First-principles data

When an ordered monolayer of the thiol C6H6S (R-SH → RS* + ½ H2, R = phenyl) on (111) face of bare iridium (3.93 molecules per nm², 2 per cell) is calculated with optB88-vdW on rev-vdW-DF2 geometries (remark: not checked against measurements; noisy by about 0.05 eV), the surface work function prior to functionalisation is 5.78 eV.

When an ordered monolayer of the carboxylic acid C13H10O2 (R-COOH → RCOO* + ½ H2, R = biphenyl-4-yl) on (111) face of bare aluminum (4.15 molecules per nm², 2 per cell) is calculated with optB88-vdW on rev-vdW-DF2 geometries (remark: not checked against measurements; noisy by about 0.05 eV), the surface work function prior to functionalisation is 4.22 eV.

We ran BEEF-vdW on rev-vdW-DF2 geometries on an ordered monolayer of the phosphonic acid C11H25O4P (R-PO(OH)2 → RPO3H* + ½ H2, R = 11-hydroxyundecyl) on bare Pt(111) (5 molecules per nm², 1 per cell) (remark: not checked against measurements) and found that its surface work function prior to functionalisation is 5.92 eV.

We ran BEEF-vdW on rev-vdW-DF2 geometries on an ordered monolayer of the carboxylic acid C12H24O2 (R-COOH → RCOO* + ½ H2, R = undecyl) on (110) face of bare tantalum (3.72 molecules per nm², 2 per cell) (remark: not checked against measurements) and found that its surface work function prior to functionalisation is 5.01 eV.

We ran BEEF-vdW on rev-vdW-DF2 geometries on an ordered monolayer of the carboxylic acid C7H6O2 (R-COOH → RCOO* + ½ H2, R = phenyl) on clean β-Mo2N-structure W2N(001), tetragonal phase (3.64 molecules per nm², 2 per cell) (remark: not checked against measurements) and found that its surface work function prior to functionalisation is 4.18 eV.

When an ordered monolayer of the amine C8H19N (R-NH2 → RNH2*, R = octyl) on (110) face of bare copper (5.58 molecules per nm², 1 per cell) is calculated with BEEF-vdW on rev-vdW-DF2 geometries (remark: not checked against measurements), the surface work function prior to functionalisation is 4.64 eV.